At the PBE+D3(BJ) level, Sn3Se5S in #146 shows an electron band mass of 0.28 mₑ.
According to PBE+D3(BJ), Sn4TeS3Se4 in #156 has an electron band mass of 0.32 mₑ.